{"compound": "MgZr2Cu", "space_group": "P4mm", "method": "r²SCAN", "ratio of the second-greatest to the greatest of the three principal plasma energies": 1, "share of sunlight that a flat surface absorbs [%]": 38, "transmittance of daylight through a film 200 nm thick [%]": 0.00, "plasmonic quality −ε1/ε2 at 555 nm": 0.36, "reflectance at 555 nm [%]": 61, "contrast of the reflectance between polarisations at 555 nm [points]": 15}
{"compound": "MnP-type PdGe", "method": "r2SCAN+rVV10", "ratio of the second-greatest to the greatest of the three principal plasma energies": 0.99, "share of sunlight that a flat surface absorbs [%]": 41, "transmittance of daylight through a film 10 nm thick [%]": 20, "plasmonic quality −ε1/ε2 at 633 nm": 0.00, "reflectance at 633 nm [%]": 54, "contrast of the reflectance between polarisations at 633 nm [points]": 8}
{"compound": "AlTi4N3", "space_group": "P63/mmc", "method": "r²SCAN", "ratio of the second-greatest to the greatest of the three principal plasma energies": 0.96, "share of sunlight that a flat surface absorbs [%]": 39, "transmittance of daylight through a film 10 nm thick [%]": 22, "plasmonic quality −ε1/ε2 at 633 nm": 0.35, "reflectance at 633 nm [%]": 66, "contrast of the reflectance between polarisations at 633 nm [points]": 10}
{"compound": "MgZr3Co8", "space_group": "R3m", "method": "r²SCAN", "ratio of the second-greatest to the greatest of the three principal plasma energies": 1, "share of sunlight that a flat surface absorbs [%]": 38, "transmittance of daylight through a film 200 nm thick [%]": 0.00, "plasmonic quality −ε1/ε2 at 555 nm": 0.04, "reflectance at 555 nm [%]": 57, "contrast of the reflectance between polarisations at 555 nm [points]": 0}